Simulation summary

Compound; System; Theory; Remark; Result
rearranged form of amorphous InGaZnO4 with OH, then modified (added HCl: 3.4 per nm²); recoil ejection of Cl from the surface, kick along the outward normal to the Cl atom, which has 1 Cl-Zn bond to the surface and is outermost, 1.16 nm² cell at 0 K, one trajectory after a recoil of 5.656 eV; r2SCAN molecular dynamics; "the fragment may still share charge with the slab where its flight was stopped; a learned potential made the glass"; "potential energy change at 10.3 fs 0.46 eV; potential energy change at 19.3 fs 1.15 eV; potential energy change at 29.8 fs 1.89 eV; potential energy change at 41.8 fs 2.54 eV; potential energy change at 56.8 fs 3.12 eV; potential energy change at 71.8 fs 3.52 eV"
bare Ru(0001); one impact of a neutral 50 eV Ar atom, incident along the normal, on a line that passes 0.77 Å from Ru at the top and 1.30 Å from Ru 2.0 Å below the top, slab at 0 K, depths below the host's highest atom, negative above it; r2SCAN molecular dynamics; one trajectory, not a mean; "potential energy change at 24.4 fs 19.71 eV; potential energy change at 31.5 fs 18.19 eV; potential energy change at 48.6 fs 13.56 eV; potential energy change at 63.4 fs 17.81 eV; potential energy change at 70.6 fs 17.76 eV; potential energy change at 85 fs 18.65 eV"
tungsten (110) (clean starting surface, added chlorine coverage 14.2 nm⁻²); recoil ejection of Cl from the surface, kick along the outward normal to the Cl atom, which has 1 Cl-W bond to the surface and is outermost, 0.85 nm² cell at 0 K, one trajectory after a recoil of 4.749 eV; r2SCAN molecular dynamics; -; "potential energy change at 10.28 fs 0.68 eV; potential energy change at 22.55 fs 1.80 eV; potential energy change at 37.29 fs 2.65 eV; potential energy change at 55.07 fs 3.15 eV; potential energy change at 75.74 fs 3.30 eV; potential energy change at 102.5 fs 3.29 eV"
aminated monoclinic HfO2(001), with 3.8 bridging NH2 and 3.8 bridging OH per nm², then modified (added HF: 0.9 per nm²); recoil ejection of F from the surface, kick along the outward normal to the F atom, which has 2 F-Hf bonds to the surface and lies 1.60 Å below the highest atom, 1.06 nm² cell at 0 K, one trajectory after a recoil of 10.18 eV; r2SCAN molecular dynamics; the fragment may still share charge with the slab where its flight was stopped; "potential energy change at 42.93 fs 4.47 eV; potential energy change at 49.37 fs 4.84 eV; potential energy change at 57.42 fs 5.12 eV; potential energy change at 65.81 fs 5.29 eV; potential energy change at 74.47 fs 5.60 eV"
initially bare Cu(110), then modified (added N: 8.4 per nm²); recoil ejection of N from the surface, kick along the outward normal to the N atom, which has 4 N-Cu bonds to the surface and is outermost, 0.72 nm² cell at 0 K, one trajectory after a recoil of 6.308 eV; r2SCAN molecular dynamics; -; potential energy change at 81.39 fs 5.49 eV
SiO2(101) (α-cristobalite) with a surface F density of 4.9 nm⁻²; one impact of a neutral 25 eV Ar atom, incident along the normal, on a line that passes 0.67 Å from F 0.9 Å above the top and 1.21 Å from Si 0.6 Å below the top, slab at 0 K, depths below the host's highest atom, negative above it; r2SCAN molecular dynamics; one trajectory, not a mean; "potential energy change at 1.2 fs -0.01 eV; potential energy change at 7.1 fs 0.13 eV; potential energy change at 13 fs 1.66 eV; potential energy change at 20.4 fs 8.96 eV; potential energy change at 31.6 fs 5.70 eV; potential energy change at 42.7 fs 7.88 eV"
H-Ge(100)(2×1) with one Ge-H bond on each dimer atom; recoil ejection of Ge from the surface, kick along the outward normal to the Ge atom, which has 4 Ge-Ge bonds to the surface and lies 2.72 Å below the highest atom, 1.28 nm² cell at 0 K, one trajectory after a recoil of 10.96 eV; r2SCAN molecular dynamics; -; "potential energy change at 9.8 fs 1.24 eV; potential energy change at 21.07 fs 3.06 eV; potential energy change at 33.42 fs 3.52 eV; potential energy change at 46.62 fs 3.82 eV; potential energy change at 59.82 fs 4.59 eV; potential energy change at 73.02 fs 5.42 eV"